Simulation summary

Crystal & System & Method & Remark & Result \\
\hline
bilayer of boron phosphide on MoSSe (S-Mo-Se from the bottom) in AbA Cb stacking & sites labeled bottom to top, uppercase for anions and lowercase for cations, strained to the same lattice parameter & rev-vdW-DF2 & not checked against measurements & vacuum-aligned VBM (upper-side vacuum) -5.141 eV; energy of the conduction band bottom with the top-side vacuum level set to zero -4.441 eV \\
6-layer WS2 in AbA BcB AbA CaC BcB CaC stacking & stacking notation starts at the bottom, capitals mark anions & r2SCAN+rVV10 & not checked against measurements & zone-center VBM energy with the top-side vacuum level set to zero -5.254 eV; projected weight of the highest-energy valence band state on layer 1 from the bottom 9 %; projected weight of the highest-energy valence band state on layer 2 from the bottom 37 %; projected weight of the highest-energy valence band state on layer 3 from the bottom 35 %; projected weight of the highest-energy valence band state on layer 4 from the bottom 15 %; projected weight of the highest-energy valence band state on layer 5 from the bottom 4 % \\
bilayer of GaSe-type GaInSe2 (Se-In-Ga-Se from the bottom) on SnSe2 in AbC BaaB stacking & sites labeled bottom to top, uppercase for anions and lowercase for cations, strained to the same lattice parameter & r2SCAN+rVV10 & not checked against measurements & E_VBM − E_vac (top-side vacuum, k at 0.25 of Γ→K) -5.936 eV; projected weight of the highest-energy valence band state on layer 1 from the bottom 20 %; projected weight of the highest-energy valence band state on layer 2 from the bottom 80 %; CB edge position (M point) vs. top vacuum level -5.034 eV; proportion of the conduction-band-edge state localised in layer 1 from the bottom 98 %; proportion of the conduction-band-edge state localised in layer 2 from the bottom 2 % \\
antiparallel bilayer of Bi2Se3 in AbCaB CbAcB stacking & stacking notation starts at the bottom, capitals mark anions & r2SCAN+rVV10 & not checked against measurements & E_VBM − E_vac (top-side vacuum, k at 0.08 of Γ→K) -5.891 eV; projected weight of the highest-energy valence band state on layer 1 from the bottom 48 %; projected weight of the highest-energy valence band state on layer 2 from the bottom 52 %; Γ-point CB edge position vs. top vacuum level -5.009 eV; proportion of the conduction-band-edge state localised in layer 1 from the bottom 55 %; proportion of the conduction-band-edge state localised in layer 2 from the bottom 45 % \\
bilayer of GaSe-type GaInS2 (S-In-Ga-S from the bottom) on PtSe2 in AbC AccA stacking & sites labeled bottom to top, uppercase for anions and lowercase for cations, strained to the same lattice parameter & optB86b-vdW & not checked against measurements & vacuum-aligned VBM (upper-side vacuum) -5.347 eV; energy of the conduction band bottom with the top-side vacuum level set to zero -4.287 eV \\
a bilayer of SnSSe (Se-Sn-S from the bottom) on SnSSe (S-Sn-Se from the bottom) in AbC BcA stacking & sites lettered from the bottom, anions in capitals & rev-vdW-DF2 with spin-orbit coupling & not checked against measurements & zone-center VBM energy with the top-side vacuum level set to zero -6.318 eV; projected weight of the highest-energy valence band state on layer 1 from the bottom 50 %; projected weight of the highest-energy valence band state on layer 2 from the bottom 50 %; CB edge position (M point) vs. top vacuum level -5.887 eV; proportion of the conduction-band-edge state localised in layer 1 from the bottom 50 %; proportion of the conduction-band-edge state localised in layer 2 from the bottom 50 % \\
ZrSe2-supported SnSSe layer (S-Sn-Se upward) in AbC AcB registry & sites labeled bottom to top, uppercase for anions and lowercase for cations, strained to the same lattice parameter & rev-vdW-DF2 with spin-orbit coupling & not checked against measurements; rough, as the gap is nearly or fully closed & zone-center VBM energy with the top-side vacuum level set to zero -5.350 eV; projected weight of the highest-energy valence band state on layer 1 from the bottom 100 %; projected weight of the highest-energy valence band state on layer 2 from the bottom 0.00 %; CB edge position (M point) vs. top vacuum level -5.336 eV; proportion of the conduction-band-edge state localised in layer 1 from the bottom 2 %; proportion of the conduction-band-edge state localised in layer 2 from the bottom 98 % \\
a bilayer of HfSSe (Se-Hf-S from the bottom) on SnS2 in AbC AcB stacking & sites lettered from the bottom, anions in capitals, strained to a common lattice & rev-vdW-DF2 with spin-orbit coupling & not checked against measurements & zone-center VBM energy with the top-side vacuum level set to zero -5.762 eV; projected weight of the highest-energy valence band state on layer 1 from the bottom 0.00 %; projected weight of the highest-energy valence band state on layer 2 from the bottom 100 %; CB edge position (M point) vs. top vacuum level -5.374 eV; proportion of the conduction-band-edge state localised in layer 1 from the bottom 64 %; proportion of the conduction-band-edge state localised in layer 2 from the bottom 36 % \\
a bilayer of MoSSe (Se-Mo-S from the bottom) on MoSSe (S-Mo-Se from the bottom) in AbA BcB stacking & at +2% biaxial strain, sites lettered from the bottom, anions in capitals & DFT-LDA & not checked against measurements & vacuum-aligned VBM (upper-side vacuum) -5.921 eV; energy of the conduction band bottom with the top-side vacuum level set to zero -4.856 eV \\
3-layer stack of α-In2Se3-type In2S3 (fourfold side up) in AcBbA BaCcB CbAaC stacking & stacking notation starts at the bottom, capitals mark anions & rev-vdW-DF2 & not checked against measurements; rough, as the gap is nearly or fully closed & vacuum-aligned VBM (upper-side vacuum) -4.415 eV; energy of the conduction band bottom with the top-side vacuum level set to zero -4.464 eV \\
2D NbOBr2 (monolayer, NbOI2 prototype) & ε_halogen-bridged = +2%, other axis fixed, relaxed from a polar start & DFT (PBEsol) & not checked against measurements & vacuum-aligned VBM (upper-side vacuum) -5.597 eV; energy of the conduction band bottom with the top-side vacuum level set to zero -4.867 eV \\
bilayer of GaSe-type GaInSe2 (Se-Ga-In-Se from the bottom) in AbbA CaaC stacking & stacking notation starts at the bottom, capitals mark anions & HSE06 on r2SCAN+rVV10 geometries & not checked against measurements & valence band maximum at 0.17 of the way from Γ to M relative to the upper vacuum level -6.318 eV; projected weight of the highest-energy valence band state on layer 1 from the bottom 35 %; projected weight of the highest-energy valence band state on layer 2 from the bottom 65 %; Γ-point CB edge position vs. top vacuum level -4.462 eV; proportion of the conduction-band-edge state localised in layer 1 from the bottom 71 %; proportion of the conduction-band-edge state localised in layer 2 from the bottom 29 % \\
an α-In2Se3-type monolayer of In2S2Se (S-In-S-In-Se from the bottom) & relaxed from a polar start, fourfold metal below and sixfold above & DFT-LDA & not checked against measurements; another form is lower than the polar one & vacuum-aligned VBM (upper-side vacuum) -6.389 eV; energy of the conduction band bottom with the top-side vacuum level set to zero -5.937 eV \\
AA-stacked bilayer 1T-CdBr2 & stacking notation starts at the bottom, capitals mark anions & r2SCAN+rVV10 & not checked against measurements & zone-center VBM energy with the top-side vacuum level set to zero -7.543 eV; projected weight of the highest-energy valence band state on layer 1 from the bottom 50 %; projected weight of the highest-energy valence band state on layer 2 from the bottom 50 %; Γ-point CB edge position vs. top vacuum level -3.843 eV; proportion of the conduction-band-edge state localised in layer 1 from the bottom 50 %; proportion of the conduction-band-edge state localised in layer 2 from the bottom 50 % \\
bilayer of GaSe-type Ga2SSe (S-Ga-Ga-Se from the bottom) on GaSe in AbbA CaaC stacking & sites labeled bottom to top, uppercase for anions and lowercase for cations, strained to the same lattice parameter & HSE06 on r2SCAN+rVV10 geometries & not checked against measurements & E_VBM − E_vac (top-side vacuum, k at 0.14 of Γ→K) -5.942 eV; projected weight of the highest-energy valence band state on layer 1 from the bottom 63 %; projected weight of the highest-energy valence band state on layer 2 from the bottom 37 %; Γ-point CB edge position vs. top vacuum level -3.458 eV; proportion of the conduction-band-edge state localised in layer 1 from the bottom 10 %; proportion of the conduction-band-edge state localised in layer 2 from the bottom 90 % \\
bilayer of GaSe-type GaInS2 (S-Ga-In-S from the bottom) on SnS2 in AbC BaaB stacking & sites labeled bottom to top, uppercase for anions and lowercase for cations, strained to the same lattice parameter & r2SCAN+rVV10 & not checked against measurements & E_VBM − E_vac (top-side vacuum, k at 0.28 of Γ→K) -6.809 eV; projected weight of the highest-energy valence band state on layer 1 from the bottom 8 %; projected weight of the highest-energy valence band state on layer 2 from the bottom 92 %; CB edge position (M point) vs. top vacuum level -5.673 eV; proportion of the conduction-band-edge state localised in layer 1 from the bottom 99 %; proportion of the conduction-band-edge state localised in layer 2 from the bottom 1 % \\
PtSe2-supported ZrSSe layer (S-Zr-Se upward) in AbC BaC registry & sites labeled bottom to top, uppercase for anions and lowercase for cations, strained to the same lattice parameter & rev-vdW-DF2 & not checked against measurements & vacuum-aligned VBM (upper-side vacuum) -5.874 eV; energy of the conduction band bottom with the top-side vacuum level set to zero -5.399 eV \\
an α-In2Se3-type monolayer of AlGaTe3 (Te-Al-Te-Ga-Te from the bottom) & relaxed from a polar start, fourfold metal below and sixfold above & r2SCAN meta-GGA & not checked against measurements; the polar form is unstable; another form is lower than the polar one & vacuum-aligned VBM (upper-side vacuum) -5.422 eV; energy of the conduction band bottom with the top-side vacuum level set to zero -5.000 eV \\
an NbOI2-type monolayer of NbOI2 & at +4% strain along the halogen-bridged axis with the other axis held, relaxed from a polar start & HSE06 on r2SCAN+rVV10 geometries & not checked against measurements & valence band maximum relative to the vacuum above (at X) -5.880 eV; Γ-point CB edge position vs. top vacuum level -4.213 eV \\
bilayer of HfSSe (Se-Hf-S from the bottom) on HfSSe (S-Hf-Se from the bottom) in AbC BcA stacking & stacking notation starts at the bottom, capitals mark anions & r2SCAN+rVV10 & not checked against measurements & zone-center VBM energy with the top-side vacuum level set to zero -6.076 eV; projected weight of the highest-energy valence band state on layer 1 from the bottom 50 %; projected weight of the highest-energy valence band state on layer 2 from the bottom 50 %; CB edge position (M point) vs. top vacuum level -5.032 eV; proportion of the conduction-band-edge state localised in layer 1 from the bottom 50 %; proportion of the conduction-band-edge state localised in layer 2 from the bottom 50 % \\
a bilayer of GaSe-type GaInS2 (S-In-Ga-S from the bottom) on GaSe in AbbA BccB stacking & sites lettered from the bottom, anions in capitals, strained to a common lattice & HSE06 on r2SCAN+rVV10 geometries & not checked against measurements & E_VBM − E_vac (top-side vacuum, k at 0.17 of Γ→K) -5.860 eV; projected weight of the highest-energy valence band state on layer 1 from the bottom 85 %; projected weight of the highest-energy valence band state on layer 2 from the bottom 15 %; Γ-point CB edge position vs. top vacuum level -3.892 eV; proportion of the conduction-band-edge state localised in layer 1 from the bottom 5 %; proportion of the conduction-band-edge state localised in layer 2 from the bottom 95 % \\